Computed values

HSE06 on r2SCAN geometries gives an O atom (bonded to 1 In and 2 Ga; to 2 Ga and 1 Zn without the defect; 3.87 Å from the defect) at interstitial H (charge -1; as a hydroxyl; nearest metals Zn at 2.2 Å, Ga at 2.4 Å, Ga at 2.6 Å, In at 2.7 Å and Ga at 3.1 Å) in glassy InGaZnO4 (remark: such values missed their lab check; a learned potential made the glass; the structure isn't a minimum in HSE06; metals trap two of the electrons, and in HSE06 such forms are almost never as stable as charge +1; includes a lasting rearrangement of the glass) a NQCC C_Q for ¹⁷O of 4.09 MHz.